Q: What does DFT-PBEsol give for the (11-20) surface of Ta2C (tantalum hemicarbide) in R-3m, rhombohedral (7.7 Å thick film)?
A: The mean nearest-neighbour distance is 2.099 Å, the height difference between the highest and lowest nuclei in the film is 6.089 Å and the shortest interatomic distance is 2.062 Å.

Q: What does MACE-MPA-0 (machine-learned potential) give for TiNbN2 in P-6m2, hexagonal (remark: without LO-TO splitting)?
A: The ω_max(Γ) is 629 cm-1.